First-principles data

Calculations on the gas-phase ion-pair formation e⁻ + GaMe3(CO) → GaMe2(CO)⁺ + CH3⁻ + e⁻ with ωB97M-V//ωB97X-D3(BJ) (remark: not checked against measurements) yield a thermochemical threshold energy at 0 K of 8.82 eV.

With B2GP-PLYP-D3(BJ)//ωB97X-D3(BJ), we obtain for the gas-phase dissociative electron attachment e⁻ + TiF3(OH) → TiF3 + OH⁻ (remark: not checked against measurements) a thermochemical threshold energy at 0 K of 2.86 eV.

With B2GP-PLYP-D3(BJ)//ωB97X-D3(BJ), we obtain for the gas-phase ion-pair formation e⁻ + RhCp(CO)(N2) → Rh(CO)(N2)⁺ + Cp⁻ + e⁻ (remark: not checked against measurements) a thermochemical threshold energy at 0 K of 9.51 eV.

With ωB97M-V//ωB97X-D3(BJ), we obtain for dissociative electron capture by Y(SiH3)3 in the gas phase giving Y(SiH3)2 + SiH3⁻ (remark: not checked against measurements) a thermochemical threshold energy at 0 K of 1.04 eV.